Sr2AlSiBO7 [P21] was studied in DFT-r2SCAN, where its magnetic moment equals 0.00 μB/atom.
BiTiSe2 [R-3m, rhombohedral] (start: r²SCAN) was studied in G0W0 from r2SCAN, where its lifetime of electrons at 2 eV by G0W0 equals 2.2 fs, its inelastic mean free path of electrons at 2 eV by G0W0 equals 0.9 nm, its lifetime of holes at 2 eV by G0W0 equals 9.2 fs, its inelastic mean free path of holes at 2 eV by G0W0 equals 5.9 nm and its inelastic mean free path of electrons at 5 eV by G0W0 equals 0.9 nm.
Within DFT-r2SCAN, GaVO4 [P21/c, monoclinic] is found to have a bulk modulus of 54 GPa.
the (100) rock-salt PbSe surface [Fm-3m, cubic] was studied in r2SCAN+rVV10, where its ionization potential equals 4.59 eV.
Within r2SCAN+U, MgNiP2O7 [C2, monoclinic] is found to have a formation energy of -2.46 eV/atom.
Within DFT-r2SCAN, L21 Co2TaSn is found to have a formation energy of -0.10 eV/atom.
Within derived from AMSET without the carriers' screening of phonons (r2SCAN's bands fitted to HSE06's, with spin-orbit coupling), and from the phonons' Boltzmann equation (r2SCAN+rVV10), NaBiTeSe [R-3m, rhombohedral] is found to have a peak figure of merit with holes at 900 K for the lattice scaled from 300 K of 1.71.
Within DFT-r2SCAN, Ag2Zn2ThSiO4(AsO4)2 [C2/c, monoclinic] is found to have a volume of 13.0 Å³/atom.
demicheleite-(I) (BiSI) (temperature: 900, bands: hse06, carriers: electrons, doping: 19) was studied in perturbation theory (r2SCAN), where its electronic permittivity, as AMSET was given it equals 7.9.
Within r2SCAN+rVV10, the (11-20) NF3 surface [R3m, rhombohedral] is found to have a surface energy of 0.08 J/m2.
Within revTPSS, CsK4Ba [P-3m1, trigonal] is found to have a magnetic moment of 0.00 μB/atom.
Within DFT-HSE06, CuHgCdInS4 [I-4, tetragonal] is found to have a calculated least direct gap of 1.10 eV.
Within DFT-r2SCAN, YHf2N2 [R-3m] is found to have a shear modulus of 127 GPa and a Young's modulus of 310 GPa.
the (103) TiZnSb2 surface [I-42d, tetragonal] was studied in DFT-r2SCAN (remark: perhaps lowered by a distortion), where its surface energy equals 0.16 J/m2.
Sc3Os2IrGe2B [Amm2, orthorhombic] was studied in Meep, on r2SCAN, where its wire-grid extinction ratio at 365 nm equals 42.8 dB and its wire-grid transmittance at 365 nm equals 62 %.
MgNi4H4 [I4/m, tetragonal] (spin-orbit: if heavy) was studied in linear response in r2SCAN, where its electron-phonon coupling λ in r2SCAN, with any correction for spin-orbit coupling equals 0.30.
MgZn2P2 [Fdd2, orthorhombic] was studied in r2SCAN+rVV10, where its formation energy equals -0.37 eV/atom.
Within r2SCAN+rVV10, Er2HfS5 [Pbam] is found to have a density of 6.93 g/cm³ and an energy above competing phases of 52 meV/atom.
the (12-32) Rh2H3 surface [R-3c, rhombohedral] was studied in DFT-r2SCAN, where its surface energy equals 0.91 J/m2.
Within DFT-r2SCAN, YTaRu4Sn2 [P4/mmm, tetragonal] is found to have a density of 11.28 g/cm³, an energy above competing phases of -65 meV/atom and a cohesive energy of 5.95 eV/atom.
CsCu2VO4 [I-42d, tetragonal] was studied in r2SCAN+U, where its calculated band gap equals 1.92 eV.
Within DFT-r2SCAN, CaLaO2 [I41/amd, tetragonal] is found to have a contrast of the reflectance between polarisations at 633 nm of 11 points, a mean ε2 of the transitions between bands from 800 to 2500 nm of 3.8, a mean absorption of a small sphere in water from 700 to 1350 nm of 12.4 μm² per μm³ and a mean absorption of a small sphere in water from 400 to 700 nm of 47.4 μm² per μm³.
the (111) Th3SnO8 surface [P2/c, monoclinic] was studied in DFT-r2SCAN, where its surface energy equals 1.18 J/m2.
Sr4YN3 [R-3m] was studied in DFT-r2SCAN, where its calculated band gap equals 0.00 eV.
CaScZnGaAs2O2 [R3m, rhombohedral] was studied in DFT-r2SCAN, where its magnetic moment equals 0.00 μB/atom.
Within DFT-PBEsol, K2AgAu2 [Immm, orthorhombic] is found to have a magnetic moment of 0.00 μB/atom.
Within DFT-r2SCAN, Sm3AgSiSe3S4 [P63, hexagonal] is found to have a density of 5.78 g/cm³ and an energy above competing phases of -15 meV/atom.
Zr3NiAl2N [Fd-3m] was studied in r2SCAN, harmonic, where its lowest optical phonon at Γ (negative if imaginary) by r2SCAN equals 125 cm⁻¹, its highest phonon at Γ without the LO shift by r2SCAN equals 540 cm⁻¹, its lowest phonon among the waves that double the cell (negative if imaginary) by r2SCAN equals 92 cm⁻¹, its most imaginary phonon (negative, or 0 if there is none) by r2SCAN equals 0 cm⁻¹, its top of the phonon spectrum by r2SCAN equals 540 cm⁻¹ and its mean phonon frequency by r2SCAN equals 256 cm⁻¹.
BaMgHgSb2 [Pnma, orthorhombic] was studied in HSE06+D3, where its formation energy equals -0.70 eV/atom.
Within Boltzmann equation in r2SCAN, Na2In2Bi2Sb5As [P21/m, monoclinic] (temperature: 300) is found to have a mean lattice thermal conductivity at 300 K by the Boltzmann equation in r2SCAN of 0.78 W/(m K), a lattice thermal conductivity in its worst direction at 300 K by the Boltzmann equation in r2SCAN of 0.35 W/(m K), a ratio of the best direction's lattice thermal conductivity to the worst's at 300 K by the Boltzmann equation in r2SCAN of 4.48, a mean width of the phonons, as a share of their frequency, at 300 K by the Boltzmann equation in r2SCAN of 4.77 % and a share of the lattice thermal conductivity that is tunnelling between modes at 300 K by the Boltzmann equation in r2SCAN of 13.41 %.
LaGe3Sb3Se9S3 [R3c, rhombohedral] was studied in DFT-r2SCAN, where its shear modulus equals 20 GPa and its Young's modulus equals 50 GPa.
Within Boltzmann equation in PET-MAD, on a structure that the potential relaxed and DFT didn't, Zn2Zr2B2TeO12 [C2] (temperature: 300) is found to have a mean lattice thermal conductivity at 300 K by the Boltzmann equation in a learned potential of 4.16 W/(m K), a lattice thermal conductivity in its best direction at 300 K by the Boltzmann equation in a learned potential of 4.34 W/(m K), a lattice thermal conductivity in its worst direction at 300 K by the Boltzmann equation in a learned potential of 3.97 W/(m K), a ratio of the best direction's lattice thermal conductivity to the worst's at 300 K by the Boltzmann equation in a learned potential of 1.09, a mean lattice thermal conductivity with one isotope of each element at 300 K by the Boltzmann equation in a learned potential of 4.20 W/(m K) and a mean width of the phonons, as a share of their frequency, at 300 K by the Boltzmann equation in a learned potential of 2.11 %.